[r²SCAN+U] GaCr(BO₃)₂ (space group R3̄, no. 148): upper limit of the phonon spectrum = 1387 cm⁻¹, highest zone-centre LO frequency = 1387 cm⁻¹, arithmetic mean of the phonon frequencies = 570 cm⁻¹, θD (from mean phonon frequency) = 1093 K, max. phononic bandgap width = 283 cm⁻¹, zero-point vibrational energy = 106.0 meV atom⁻¹
[DFT-r2SCAN] berlinite-type gallium phosphate: upper limit of the phonon spectrum = 1194 cm⁻¹, highest zone-centre LO frequency = 1194 cm⁻¹, arithmetic mean of the phonon frequencies = 505 cm⁻¹, θD (from mean phonon frequency) = 969 K, max. phononic bandgap width = 353 cm⁻¹, zero-point vibrational energy = 94.0 meV atom⁻¹
[DFT-r2SCAN] MgPd2 (space group Pnma): upper limit of the phonon spectrum = 290 cm⁻¹, arithmetic mean of the phonon frequencies = 166 cm⁻¹, θD (from mean phonon frequency) = 319 K, max. phononic bandgap width = 37 cm⁻¹, zero-point vibrational energy = 30.9 meV atom⁻¹, specific heat at constant volume at 298 K = 0.296 J g⁻¹ K⁻¹
[DFT-r2SCAN] B2 HfRu (space group Pm-3m): upper limit of the phonon spectrum = 218 cm⁻¹, arithmetic mean of the phonon frequencies = 159 cm⁻¹, θD (from mean phonon frequency) = 304 K, max. phononic bandgap width = 0 cm⁻¹, zero-point vibrational energy = 29.5 meV atom⁻¹, specific heat at constant volume at 298 K = 0.169 J g⁻¹ K⁻¹
[r²SCAN+U] tetravanadium heptoxide (space group P1̄, no. 2) (remark: may be too low, without LO-TO splitting): upper limit of the phonon spectrum = 752 cm⁻¹
[DFT-r2SCAN] LaPtGe2 (space group Cmcm): upper limit of the phonon spectrum = 233 cm⁻¹, arithmetic mean of the phonon frequencies = 133 cm⁻¹, θD (from mean phonon frequency) = 255 K, max. phononic bandgap width = 0 cm⁻¹, zero-point vibrational energy = 24.7 meV atom⁻¹, specific heat at constant volume at 298 K = 0.200 J g⁻¹ K⁻¹
[DFT-r2SCAN] ZrNb(PO₄)₃ (space group R3c, no. 161): upper limit of the phonon spectrum = 1287 cm⁻¹, arithmetic mean of the phonon frequencies = 500 cm⁻¹, θD (from mean phonon frequency) = 960 K, max. phononic bandgap width = 251 cm⁻¹, zero-point vibrational energy = 93.1 meV atom⁻¹, specific heat at constant volume at 298 K = 0.583 J g⁻¹ K⁻¹
[r²SCAN+rVV10] Sr3P2S8 (space group R-3c): upper limit of the phonon spectrum = 587 cm⁻¹, highest zone-centre LO frequency = 587 cm⁻¹, arithmetic mean of the phonon frequencies = 235 cm⁻¹, θD (from mean phonon frequency) = 451 K, max. phononic bandgap width = 121 cm⁻¹, zero-point vibrational energy = 43.7 meV atom⁻¹